First-principles data

* MgZnGeSe2S2 [C2, no. 5]: GGA-PBEsol cell volume per atom 22.8 A^3/atom
* Mo2SiC [Imm2, no. 44]: PET-MAD-S 1.6 (machine-learned potential) cell volume per atom 12.0 A^3/atom
* Rb2TeCl4I2 [I4/m, no. 87]: MACE-MPA-0 (machine-learned potential) cell volume per atom 39.3 A^3/atom
* B4P2AsSb [P-4m2, no. 115]: TM cell volume per atom 13.4 A^3/atom
* Tl2HgSiSe4 [I-42m, no. 121]: DFT-LDA cell volume per atom 25.3 A^3/atom
* Au3SnSb2 [Fmmm, no. 69]: r2SCAN-L cell volume per atom 23.8 A^3/atom
* La3LuS4TeSe [P1]: r²SCAN cell volume per atom 32.8 A^3/atom
* BaSrO4 [Cmmm], +0.5% biaxial strain in the (100) plane: GGA-PBEsol cell volume per atom 15.1 A^3/atom